Computed values

Compound & Space group & Functional & Remark & Average volume per atom [Å³/atom] \\
\hline
Ta$_3$Ag & Pm$\bar{3}$n & DFT-PBEsol & - & 17.4 \\
CrCu$_8$ & I4/mmm & r²SCAN+rVV10 & - & 11.7 \\
NbGaF$_6$ & P$\bar{1}$ & DFT-PBEsol & - & 19.3 \\
CaS$_2$C$_2$O$_6$F$_6$ & R$\bar{3}$ & HSE06+D3 & - & 15.7 \\
CuGa$_2$AsSe$_2$ & Cmc2$_1$ & DFT-HSE06 & - & 22.8 \\
MgLaCuAs$_2$ & P3m1 & DFT-PBEsol & - & 21.8 \\
perovskite lanthanum yttrium oxide & - & DFT-r2SCAN & - & 15.3 \\
GaAlBAs3 & Pm & DFT-r2SCAN & - & 19.5 \\
ordered BaAl$_{0.25}$In$_{0.75}$SnH & P3m1 & DFT-HSE06 & - & 26.1 \\
Ca$_2$V$_2$O$_7$ (calcium pyrovanadate) & C2/m & DFT-HSE06 & - & 14.8 \\
ordered BeMg$_{0.5}$Zn$_{2.5}$S$_4$ & Amm2 & SOGGA11 & - & 18.9 \\
Ag$_2$SiSeTe$_2$ & Cmc2$_1$ & DFT-HSE06 & - & 28.6 \\
Au$_6$Cu & I4/mmm & EAM (force field) & doubtful: the cells may differ in a second way, such as a distortion that only some of them made, so their differences needn't come from the stated change & 16.3 \\
Pd$_2$Au$_4$In$_5$Sn$_3$ & P1 & PET-OMAD-S (machine-learned potential) & - & 21.8 \\
Cu$_7$Ge & Immm & r²SCAN+rVV10 & - & 11.7 \\
RhSeI & P2$_1$/m & DFT (LDA) & doubtful: it relaxed to a cell whose proportions differ from the given one's by over 8% & 23.9 \\